Computed values

Formula & Symmetry & Case & Theory & Remark & Result \\
\hline
removal of one fluorine atom from an isolated GeF3Br molecule to leave GeF2Br & - & - & CCSD(T)//ωB97X-D3(BJ) & not checked against measurements & BDE at 0 K 5.32 eV \\
pristine Ir(111) & - & Cl atom (in Cl3Si; bonded to Si, and to Ir of the surface) of reacted SiCl4 (split into Cl3Si (on Ir) and Cl (on Ir)), surface coverage 0.98 nm⁻² & RPBE ΔSCF on r2SCAN+rVV10 geometries & its lab check passed, but had no case like this; other products may be lower & Cl 2p3/2 core-level binding energy (CLBE, Fermi-level reference, aligned to one measured peak) 198.90 eV \\
a-HfO2 with an OH site density of 6.7 sites/nm² & - & reaction GaMe3 → GaMe2* + Me* (GaMe3 = trimethylgallium), 1.19 nm² periodic slab, gas held at 10 Pa & transition-state theory on optB88-vdW//r2SCAN+rVV10 & r2SCAN+rVV10 missed its lab check on sticking probabilities; one patch of a glass that a learned potential made; with estimated vibrations & common logarithm of the forward reaction rate coefficient (per second, from the adsorbed state) at 250 °C 5.6 \\
reaction SiF* + H* → HF* + Si* on Si-terminated C54-TiSi2(111) & - & - & RPBE//rev-vdW-DF2 & a lower path, on which other bonds change too, may exist & ΔE‡ from the separately adsorbed reactants 1.63 eV \\
reaction 2 Ru(chd)(CO)3(g) + 3 SiH2I2(g) → Ru2Si3(s) + 2 chd(g) + 6 CO(g) + 3 H2(g) + 3 I2(g) & - & chd: 1,3-cyclohexadiene & RPBE//rev-vdW-DF2 & this method missed its lab check, putting depositions too far uphill & reaction energy (electronic) 5.77 eV; ΔG at 200 °C with each gas at 1 bar -0.31 eV; ΔG at 300 °C with each gas at 1 bar -1.46 eV; ΔG at 400 °C with each gas at 1 bar -2.60 eV \\
H⁺ fragment ion production via e⁻ + TiH4 → TiH3 + H⁺ + 2e⁻ in the gas phase & - & - & B2GP-PLYP-D3(BJ)//ωB97X-D3(BJ) & not checked against measurements & thermodynamic threshold (T = 0 K) 15.84 eV \\
amorphous SiO2 with a surface OH concentration of 4.1 × 10¹⁴ cm⁻² & - & etch step (*O)3Si(OH) + HF(g) + NH3(g) → (*O)2SiF(OH) + *OH + NH3(g) (HF breaking the Si-O back bond, with NH3 as the proton's relay), site with one Si atom initially bonded to four O atoms (1.60, 1.63, 1.64, 1.64 Å), 1.45 nm² surface cell & transition-state theory on ωB97M-V//r2SCAN+rVV10 & r2SCAN+rVV10 missed its lab check on barriers; a higher saddle may lie on the way; one patch of a glass that a learned potential made; one site of one small amorphous model; the products lie above the transition state; the saddle covers only a later part of the step; the surface is metastable, as it has a lower form & log10 of the surface reaction rate constant in s⁻¹ at 25 °C, from the adsorbed state 0.0; log10 of the surface reaction rate constant in s⁻¹ at 250 °C, from the adsorbed state 5.4; log10 of the surface reaction rate constant in s⁻¹ at 600 °C, from the adsorbed state 8.4 \\
the gas-phase insertion BCl3 + SiCl2 → BCl2SiCl3 & - & - & PW6B95-D3(BJ)//ωB97X-D3(BJ) & - & molar reaction enthalpy ΔrH at T = 298 K -139.6 kJ mol⁻¹ \\
amorphous Si3N4, surface groups: 4.3 NH2/nm² + 4.3 NH/nm² & - & reaction NH2* + EtSH → SEt* + NH3 (EtSH = ethanethiol), 1.16 nm² surface unit cell & optB88-vdW//r2SCAN+rVV10 & r2SCAN+rVV10 missed its lab check on barriers; its edge-sharing tetrahedra may be unusually reactive; one patch of a glass that a learned potential made; the slab has a lower form & activation energy from the adsorbed state 1.07 eV; transition-state energy relative to the separated reactants 0.33 eV \\
supported Pt_6 cluster on bare TiN(111), Ti-terminated & - & best structure from the search, no reaction with the substrate & PBEsol & the same calculation in r2SCAN+rVV10 missed its lab check; includes a change of the slab's own moment; a larger cell may hold a lower, longer shape; the slab's magnetism may be an artefact & −E_form per atom of the adsorbed cluster, relative to isolated adatoms (positive = stable) 0.15 eV; energy required to detach a single atom from the cluster onto the bare surface as an isolated adatom 0.22 eV \\
Ru in place of one Al atom 4.4 Å below the Al/Ir-terminated IrAl(110) surface & - & - & BEEF-vdW on rescaled rev-vdW-DF2 geometries & the same calculation in rev-vdW-DF2 missed its lab check on pure metals & substitutional energy of Ru at the Al site (μ_Ru and μ_Al from the pure solids) 3.97 eV \\
low-density amorphous InGaZnO4 (4.75 g/cm³) & - & Zn atom (neighbours O at 1.90, 1.94, 1.95 and 2.25 Å; nearest metal Ga at 3.06 Å; 2.4 Å from the defect) at interstitial H (charge +1; as a hydroxyl; nearest metals Zn at 2.4 Å, Zn at 2.4 Å, Ga at 2.7 Å, In at 2.9 Å and Zn at 3.4 Å) & HSE06 on r2SCAN geometries & such values missed their lab check; a learned potential made the glass & C_Q(⁶⁷Zn) 28.4 MHz; EFG asymmetry parameter η 0.42 \\
SrRh6As4 & P-6m2 & r2SCAN structure & LAK + Boltzmann transport with a constant mean free path & the same calculation in r2SCAN missed its lab check & apparent carrier concentration from the magnitude of the mean Hall coefficient at 295 K 7.59 ×10²² cm⁻³; ratio of Hall mobility to mean free path (in nm) at 295 K 0.436 cm² V⁻¹ s⁻¹ \\
dissociation of adsorbed MoOBr4 into MoBr4* and O* on Si-terminated t-MoSi2(112) (tetragonal) & - & - & harmonic transition-state theory on optB88-vdW//rev-vdW-DF2 & the same calculation in rev-vdW-DF2 missed its lab check on barriers; the surface itself rearranges; a lower path, on which other bonds change too, may exist; only an estimate, as no saddle converged & log10(kf/s⁻¹) at 200 °C 8.6; log10(kf/s⁻¹) at 300 °C 9.2; log10(kf/s⁻¹) at 400 °C 9.7 \\
reaction Zn(C2H5)* + H* → Zn* + C2H6* on Ru(0001) precovered with 11.8 O per nm² & - & 1.02 nm² surface supercell & harmonic transition-state theory on rev-vdW-DF2 & this method missed its lab check on clean surfaces' barriers; the barrier may be too low, as DFT didn't follow the whole path; DFT didn't follow the whole path & log10(kf/s⁻¹) at 200 °C, per site at unit coverages -2.3; log10(kf/s⁻¹) at 300 °C, per site at unit coverages 0.3; log10(kf/s⁻¹) at 400 °C, per site at unit coverages 2.2; base-10 logarithm of the per-site reverse rate constant in s⁻¹ at 300 °C and unit coverages 1.5 \\
TiAl (titanium monoaluminide) & No. 123 & free-standing [001] nanowire (d = 0.63 nm), indices of the four-atom cell, 8 atoms per repeat, as Al4Ti4 & PBEsol on rescaled r2SCAN geometries & this method missed its lab check on elements' work functions & Φ 3.70 eV \\